Calculated properties

cubic gallium(III) phosphide, defect pair of a Si dopant on a Ga site and a Mg dopant on a Ga site (Si_Ga–Mg_Ga), charge 0, atom: P with 1 Si at 2.24 Å, 2 Ga at 2.37 Å and 1 Mg at 2.50 Å, 2.2 Å from the defect by HSE06 ΔSCF on r²SCAN geometries (remark: such values missed their lab check, which had only other elements; one k-point can split like atoms by about 0.3 eV) => core-level P 2p binding-energy shift (relative to the perfect crystal) -0.04 eV